Calculated properties

MgSn2HgS4 (space group P2/m, #10) by PET-OMAD-S (machine-learned potential) -> ΔEf -0.60 eV per atom
Sc2AuGa3 (space group P3m1, #156) by MACE-MPA-0 (machine-learned potential) -> ΔEf -0.66 eV per atom
CaAgBiO4 (space group I-4) by RPA@r2SCAN (remark: doubtful: it includes the strain energy of another functional's geometry) -> ΔEf -1.17 eV per atom
BaMgCu2Al2 (space group P-3m1, #164) by PBEsol -> ΔEf -0.18 eV per atom
BaCa2Br6 (space group P-31m, #162) by PBEsol -> ΔEf -2.23 eV per atom
Ba4PI5 (space group C2/m, #12) by LDA (remark: doubtful: it includes the strain energy of another functional's geometry) -> ΔEf -1.87 eV per atom
CsRbPb2I6 (space group Pmn2_1, #31) by PBEsol -> ΔEf -1.20 eV per atom
RuCo2Ag (space group P3m1, #156) by RPA@PBEsol (remark: doubtful: it includes the strain energy of another functional's geometry) -> ΔEf 0.27 eV per atom
Ta2MnRu (space group Fm-3m, #225) by revTPSS -> ΔEf -0.27 eV per atom
ZrAg5 (space group P4/mmm) by PBEsol -> ΔEf -0.02 eV per atom
MnCu4In (space group F-43m, #216) by r2SCAN -> ΔEf -0.06 eV per atom
SnSSe (space group P21/m) by RPA@r2SCAN -> ΔEf -0.51 eV per atom